Calculations on Al0.75Sc0.25N (wurtzite), La content 16.7% of cation sites ((0001) film, -1% biaxial strain, one Al28Sc12La8N48 SQS, single-domain) with r2SCAN+rVV10 (remark: not checked against measurements) yield an elastic constant C11 of 221 GPa, an elastic constant C12 of 134 GPa, an elastic constant C13 of 117 GPa, an elastic constant C33 of 232 GPa and an elastic constant C44 of 59 GPa.
With DFT-PBEsol, we obtain for polar orthorhombic (Pca21) ZrO2 with Se on 1.56% of the anion sites (unstressed Zr32O63Se supercell, single-domain, long axis labelled 1, positive 3 along the polarization relative to the fluorite parent phase) (remark: not checked against measurements) an elastic constant C11 of 352 GPa, an elastic constant C22 of 355 GPa, an elastic constant C33 of 344 GPa, an elastic constant C23 of 122 GPa, an elastic constant C13 of 106 GPa and an elastic constant C12 of 146 GPa.
With r2SCAN+rVV10, we obtain for Hf0.5Zr0.5O2 (Pca2₁) doped with Ge at 6.25% of the cation sublattice ((111) film with εxx = εyy = +1% in the film plane, one quasirandom Hf15Zr15Ge2O64 supercell, monodomain, index 1 for the long axis, index 3 for the polarization direction relative to fluorite) (remark: not checked against measurements) an elastic constant C11 of 275 GPa, an elastic constant C22 of 376 GPa, an elastic constant C33 of 380 GPa, an elastic constant C23 of 128 GPa, an elastic constant C13 of 77 GPa and an elastic constant C12 of 105 GPa.
Calculations on polar Pca2₁ HfO2 containing Ba on 3.12% of cation sites together with compensating O-site vacancies on 1.56% of O sites ((111) film with εxx = εyy = +1% in the film plane, one quasirandom Hf31BaO63 supercell, monodomain, index 1 for the long axis, index 3 for the polarization direction relative to fluorite) with DFT-PBEsol (remark: not checked against measurements) yield an elastic constant C11 of 337 GPa, an elastic constant C22 of 356 GPa, an elastic constant C33 of 360 GPa, an elastic constant C23 of 115 GPa, an elastic constant C13 of 98 GPa and an elastic constant C12 of 124 GPa.